DFT results

According to MACE-MPA-0 (machine-learned potential), Sn3O4 in P42/mbc has a highest zone-centre vibration of the computed cell of 522.0 cm⁻¹. According to MACE-MPA-0 (machine-learned potential), TiPbCa2O6 in I4/m has a highest zone-centre vibration of the computed cell of 727.4 cm⁻¹. At the PET-OMAD-S (machine-learned potential) level, InAlSc2N4 in Pmm2 shows a highest zone-centre vibration of the computed cell of 658.1 cm⁻¹. At the SevenNet-0 (machine-learned potential) level, In2Li2Rb3CsCl12 in R3m shows a highest zone-centre vibration of the computed cell of 298.1 cm⁻¹ and an energy of mixing from Cs2LiInCl6 and Rb2LiInCl6 in the R-3m structure of 0.499 meV/atom. According to GFN1-xTB (tight binding), GaAl3P4 in P-43m has a highest zone-centre vibration of the computed cell of 368.9 cm⁻¹ and an energy of mixing from AlP and GaP in the F-43m structure of -35.34 meV/atom. At the PET-MAD-S 1.6+D3(BJ) (machine-learned potential) level, zinc-blende mercuric selenide in F-43m shows a highest zone-centre vibration of the computed cell of 168.8 cm⁻¹. According to r2SCAN, Al3ScN4 in Pm-3m has a highest zone-centre vibration of the computed cell of 725.8 cm⁻¹ and an energy of mixing from ScN and AlN in the Fm-3m structure of 180.8 meV/atom. At the PET-OMat-S (machine-learned potential) level, Ag4Cs2Cl4IBr in Pm shows a highest zone-centre vibration of the computed cell of 199.9 cm⁻¹. At the r2SCAN level, Cd4SeS2Te in Pm shows a highest zone-centre vibration of the computed cell of 272.1 cm⁻¹ and an energy of mixing from Cd4S3Te and Cd4Se3Te in the Pmm2 structure of 0.351 meV/atom. At the PBE level, PbSn3Te4 in Pm-3m shows a highest zone-centre vibration of the computed cell of 81.98 cm⁻¹. At the PBE level, GaAlIn2N4 in Pm shows a highest zone-centre vibration of the computed cell of 678.1 cm⁻¹ and an energy of mixing from InGaN2 and InAlN2 in the Pmn21 structure of 1.585 meV/atom. At the SevenNet-l3i5+D3(BJ) (machine-learned potential) level, Co2SiGe in P2_1 shows a highest zone-centre vibration of the computed cell of 406.0 cm⁻¹ and an energy of mixing from CoSi and CoGe in the P213 structure of 12.90 meV/atom. At the PBE+D3(BJ) level, TiHfN2Br2 in Pmm2 shows a highest zone-centre vibration of the computed cell of 832.5 cm⁻¹. At the MACE-MPA-0 (machine-learned potential) level, rock-salt tin(II) selenide shows a highest zone-centre vibration of the computed cell of 70.73 cm⁻¹. According to PBE, GaAl2P3 in Cmc2_1 has a highest zone-centre vibration of the computed cell of 428.4 cm⁻¹ and an energy of mixing from GaP and AlP in the P63mc structure of 2.618 meV/atom. At the CHGNet 0.3.0 (machine-learned potential) level, VScCaSrO6 in I-4 shows a highest zone-centre vibration of the computed cell of 754.8 cm⁻¹. According to PBE, GaAl3As4 in P-43m has a highest zone-centre vibration of the computed cell of 362.9 cm⁻¹ and an energy of mixing from AlAs and GaAs in the F-43m structure of 2.634 meV/atom. According to PBEsol, Na2WO4 in Fd-3m has a highest zone-centre vibration of the computed cell of 923.5 cm⁻¹. According to PBE, Hg3CdTe4 in P-43m has a highest zone-centre vibration of the computed cell of 132.2 cm⁻¹ and an energy of mixing from HgTe and CdTe in the F-43m structure of 3.195 meV/atom. At the r2SCAN level, K4I3Cl in Im-3m shows a highest zone-centre vibration of the computed cell of 116.4 cm⁻¹, a Poisson's ratio (Hill average) of 0.284, a longitudinal speed of sound in a polycrystal of 2.845 km/s, a transverse speed of sound in a polycrystal of 1.562 km/s and an elastic Debye temperature of 155.8 K. According to PBEsol, PdK2BrCl3 in Amm2 has a highest zone-centre vibration of the computed cell of 334.3 cm⁻¹ and an energy of mixing from K2PdBr4 and K2PdCl4 in the P4/mmm structure of 0.967 meV/atom. According to r2SCAN, Ti2SnSiO8 in I-4m2 has a highest zone-centre vibration of the computed cell of 931.6 cm⁻¹. According to EAM (force field), Al8Co2PtNi in P422 (remark: doubtful: it relaxed to a cell whose proportions differ from the given one's by over 8%) has a highest zone-centre vibration of the computed cell of 304.8 cm⁻¹ and an energy of mixing from PtCoAl4 and NiCoAl4 in the I422 structure of -3.131 meV/atom. According to MACE-MPA-0 (machine-learned potential), Ti2LaKO6 in I-42m has a highest zone-centre vibration of the computed cell of 784.4 cm⁻¹.